{"compound": "TiGeTe", "space_group": "P4/nmm, tetragonal", "system": "lattice fixed to that of HfGeTe", "method": "PBEsol+DMFT", "calculated E_gap [eV]": 0.00}
{"compound": "HfNbNiSi3", "space_group": "Amm2, orthorhombic", "method": "PBEsol", "lowest zone-center optical phonon frequency (negative if imaginary) [cm-1]": 126.8}
{"compound": "AgAuCdGeTe4", "space_group": "I-4, tetragonal", "method": "GAM", "ΔHf [eV atom⁻¹]": -0.15}
{"compound": "MgZn4S3Te2", "space_group": "Imm2, orthorhombic", "system": "uniaxial strain ∥ [100]: +2%", "method": "PBEsol", "remark": "doubtful", "static relative permittivity": 10.1}
{"compound": "Ni2Cu2Al", "space_group": "I4/mmm, tetragonal", "system": "-1% equibiaxial strain in (001)", "method": "r²SCAN", "unit-cell parameter a [angstrom]": 2.768, "unit-cell edge length c [angstrom]": 14.73, "density [g/cc]": 7.990, "mean nearest-neighbor separation [angstrom]": 2.436, "shortest Al–neighbor distance in the first coordination shell [angstrom]": 2.430, "maximum first-shell Al–neighbour separation r_max [angstrom]": 2.430}
{"compound": "TaW3Nb2", "space_group": "Cmm2, orthorhombic", "system": "lattice fixed to that of TaW3Mo2", "method": "r²SCAN", "calculated E_gap [eV]": 0.00}
{"compound": "RbAuI2", "space_group": "P6_3/mmc, hexagonal", "method": "MS2", "remark": "doubtful: it includes the strain energy of another functional's geometry", "ΔHf [eV atom⁻¹]": -0.81}
{"compound": "InGaSe3", "space_group": "P2_1/m, monoclinic", "method": "rVV10", "V/N [Å³/atom]": 28.3}
{"compound": "W2Se3Te", "space_group": "P3m1, trigonal", "system": "-3% equibiaxial strain in (0001)", "method": "r2SCAN+rVV10", "lowest zone-center optical phonon frequency (negative if imaginary) [cm-1]": 22.22}
{"compound": "LiLu2RuO6", "space_group": "P2_1/c, monoclinic", "system": "uniaxial strain ∥ [010]: -2.4%, transverse dimensions constant", "method": "r²SCAN", "magnetization M [μ_B/atom]": 0.30}
{"compound": "LiTaIrAl", "space_group": "F-43m, cubic", "system": "+4.5% equibiaxial strain in (001)", "method": "r2SCAN+D3(BJ)", "remark": "without LO-TO splitting", "highest optical phonon frequency at Γ [cm-1]": 455}
{"compound": "Zn3Ge3P3Sb2As", "space_group": "Cm", "method": "PBEsol", "V/N [Å³/atom]": 22.8}